Pt$_2$ThSe$_4$ (I4$_1$/a, tetragonal) by r2SCAN => bulk modulus 92 GPa
RhAsSe (Pca2$_1$, orthorhombic) by r2SCAN+rVV10 => bulk modulus 148 GPa
MgSiF$_6$ (R$\bar{3}$, rhombohedral) by r2SCAN => bulk modulus 33 GPa
LiAl$_3$O$_4$(OH)$_2$ (R3m, rhombohedral) by r2SCAN => bulk modulus 153 GPa
Mg$_3$ZnPo$_4$ (P$\bar{4}$3m, cubic) by r2SCAN+rVV10 => bulk modulus 36 GPa
MnTcO$_3$ (Pnma, orthorhombic) by r2SCAN+U => bulk modulus 203 GPa
half-Heusler ZrNiSn by r2SCAN+rVV10 => bulk modulus 136 GPa
Pb2V3O9 (P-3m1) by r2SCAN => bulk modulus 207 GPa
pyrite-type PtP2 (Pa-3), no spin by r2SCAN => bulk modulus 192 GPa
CoBe$_8$Ga (R3m, rhombohedral) by r2SCAN => bulk modulus 142 GPa
Co1 O4 Ta1 (#14) by r2SCAN+rVV10 => bulk modulus 236 GPa
Zr$_4$Nb$_4$Ni (Cmc2$_1$, orthorhombic) by r2SCAN => bulk modulus 128 GPa